Q: What does r²SCAN give for interstitial B at the coincidence interface of Si-terminated CoSi2(111) with Si-terminated 3C-SiC(111) (one solute atom per 1.10 nm², matched at 9:13 surface cells, rotated by 13.9°, SiC strained by 1.5% and 1.5%) (remark: not checked against measurements; an idealized interface, with no sites tried inside the SiC; it's nearly two separate defects in one place; on the faces it's nearly two separate defects; includes a transfer of charge that parted faces wouldn't have)?
A: The free-surface segregation energy from its most stable form, which pushes one Co off its site into an interstice, in bulk CoSi2 (negative if bound) (solute on the SiC fracture surface) is -1.40 eV.